* orthorhombic Sc₃RuGa₂Al₂Zn (space group Amm2): HSE06 formation energy from the elements -0.66 eV per atom
* AgMnInTe3 (space group P1), neutral Ag-on-Mn antisite, 36-atom cell, from the pure elements: r²SCAN defect formation enthalpy ΔH_f 1.28 eV
* trigonal InGa₂PAs₂ (space group P3m1), neutral Ga interstitial, 36-atom supercell, referenced to the pure elements: MACE-MPA-0 (machine-learned potential) defect formation enthalpy ΔH_f 1.56 eV
* ScGe2 (space group Cmcm): HISS density of states N(E) averaged over approximately E_F ± 0.2 eV 0.307 states/eV per atom
* chalcopyrite zinc silicon arsenide: HSE06 computed bandgap 1.82 eV; vs lab value: band gap = 1.7 eV (chalcopyrite, 300 K, direct)
* orthorhombic ordered RbCuS₀.₅Te₀.₅ (space group Amm2), Sb atom occupying a S lattice site, 1/6 substitution: SOGGA (remark: doubtful: it includes the strain energy of another functional's geometry) substitution energy E_sub 2.53 eV
* monoclinic Ni₄Fe₄CoPd₅ (space group Pm): PBEsol magnetic moment per atom 1.21 μ_B/atom
* tetragonal NiZnGa (space group P4₂/mmc): HSE06 formation energy from the elements -0.30 eV per atom
* tetragonal LaMo₂Si₂C (space group P4/mmm): OFR2 density of states N(E) averaged over approximately E_F ± 0.4 eV 0.504 states/eV per atom
* monoclinic silica (SiO₂) (space group C2/m): SCAN+rVV10 computed width of the largest electronic gap close to E_F 6.162 eV, computed HOMO-LUMO energy gap ΔE_HL 6.162 eV; vs lab value: SiO2 (amorphous, fused silica): band gap = 9.0 eV (298 K)
* Ni3Au2CuSn6 (space group P-3m1): HSE06 computed bandgap 0.00 eV
* Ag5InSn (space group P4/mmm), Ga substituting for Sn, 1 in 4: HSE06 (remark: doubtful) density of states N(E) averaged over approximately E_F ± 0.4 eV 0.333 states/eV per atom
* cubic AuInSn (space group F4̄3m), Zn atom occupying an In lattice site, 1/8 substitution: LDA (remark: doubtful: it includes the strain energy of another functional's geometry) substitution energy E_sub 0.31 eV
* V (space group Im-3m), Y substituting for V, 1 in 32: BEEF-vdW density of states N(E) averaged over approximately E_F ± 0.4 eV 1.662 states/eV per atom
* Ca2MnBr6, neutral Br vacancy (next to 3 Ca) in a sheet, 27-atom cell: LDA total magnetization of the cell 14 μ_B, largest on-site spin moment 4.095 μ_B
* AuCrTe2 (space group R-3m), (10-10) surface, 10.3 Å film: r²SCAN work function 4.96 eV